DFT results

compound & symmetry & theory & remark & me* [m_e] \\
\hline
HfTiN2O & I4mm & GGA-PBEsol & doubtful & 0.30 \\